First-principles data

triclinic YLaSiGeO7 (space group P1), +1.2% (010) biaxial strain by hybrid DFT (HSE06) -> calculated band gap 6.12 eV
CsLaBi2O7 (space group P4/mmm) by SevenNet-l3i5 (machine-learned potential) -> lowest optical phonon at the zone centre (negative if imaginary) 33.12 cm⁻¹
cubic KNbO3 (space group Pm-3m) by HSE06@PBE -> calculated smallest direct gap 3.996 eV
trigonal CdHgTe2 (space group P3m1) by PW91 -> bulk modulus 39 GPa